Calculated properties

rock-salt TiN in Fm-3m, +1.5% uniaxial strain along [001] by PBEsol → D(E) averaged from about 0.2 eV below to about 0.2 eV above EF 0.411 states/eV per atom, avg. Fermi velocity vF 7.178 10⁵ m/s, E_strain 3.192 meV per atom, uniaxial normal stress (compression negative) 7.827 GPa
C1 Hf1 N2 Zr2 in I4/mmm by PBE → D(E) averaged from about 0.2 eV below to about 0.2 eV above EF 0.263 states/eV per atom
lanthanum monosilicide (LaSi) in Cmcm, lattice fixed to that of YbSi by r²SCAN → D(E) averaged from about 0.2 eV below to about 0.2 eV above EF 0.705 states/eV per atom, avg. Fermi velocity vF 3.794 10⁵ m/s
MnFeCoNi in P4mm by r²SCAN → D(E) averaged from about 0.2 eV below to about 0.2 eV above EF 0.717 states/eV per atom, avg. Fermi velocity vF 3.541 10⁵ m/s, spin polarization near the Fermi level -57.68 %, maximum site-projected spin moment 3.324 Bohr magnetons
Pd1 Sn1 in Pm-3m by PBE → D(E) averaged from about 0.2 eV below to about 0.2 eV above EF 0.447 states/eV per atom, avg. Fermi velocity vF 8.349 10⁵ m/s
Cd1 Rh2 Sn1 in Fm-3m, at 2.5 GPa by r2SCAN+rVV10 → D(E) averaged from about 0.2 eV below to about 0.2 eV above EF 0.561 states/eV per atom, avg. Fermi velocity vF 4.034 10⁵ m/s
Cr1 Sb2 W1 in P-6m2, lattice fixed to that of WMoSb2 by PBE → D(E) averaged from about 0.2 eV below to about 0.2 eV above EF 0.803 states/eV per atom, avg. Fermi velocity vF 2.350 10⁵ m/s, spin polarization near the Fermi level -4.62 %, maximum site-projected spin moment 2.942 Bohr magnetons
FeB-type titanium monosilicide in Pnma by LDA (VWN) → D(E) averaged from about 0.2 eV below to about 0.2 eV above EF 0.318 states/eV per atom
Hg1 Se2 Zn1 in P4/mmm, at 1.5 GPa by r²SCAN → D(E) averaged from about 0.2 eV below to about 0.2 eV above EF 0.291 states/eV per atom, avg. Fermi velocity vF 7.009 10⁵ m/s
C2 Ti1 Zr1 in Pmmn by PBE → D(E) averaged from about 0.2 eV below to about 0.2 eV above EF 0.152 states/eV per atom
Cr1 Hf1 N2 in P-6m2 by PBE (remark: doubtful) → D(E) averaged from about 0.2 eV below to about 0.2 eV above EF 0.403 states/eV per atom
Au1 Ge1 Lu1 in P6_3mc, under uniaxial strain of -0.75% in the [11-20] direction by AM05 (remark: doubtful) → D(E) averaged from about 0.2 eV below to about 0.2 eV above EF 0.141 states/eV per atom
Ge5 Pt4 Si1 in Imm2 by PBE → D(E) averaged from about 0.2 eV below to about 0.2 eV above EF 0.492 states/eV per atom
NiAs-type SnCu in P6_3/mmc, under uniaxial strain of +2.25% in the [0001] direction by PBE+SOC → D(E) averaged from about 0.2 eV below to about 0.2 eV above EF 0.341 states/eV per atom, avg. Fermi velocity vF 10.62 10⁵ m/s
MnFe2 in Fmmm, -1.5% biaxial strain in the (001) plane by r²SCAN → D(E) averaged from about 0.2 eV below to about 0.2 eV above EF 0.809 states/eV per atom, avg. Fermi velocity vF 3.568 10⁵ m/s, spin polarization near the Fermi level 48.87 %, maximum site-projected spin moment 2.407 Bohr magnetons
Al1 Li1 Zn1 in P4mm, lattice fixed to that of ZnGaAl by PBE → D(E) averaged from about 0.2 eV below to about 0.2 eV above EF 0.375 states/eV per atom, avg. Fermi velocity vF 9.140 10⁵ m/s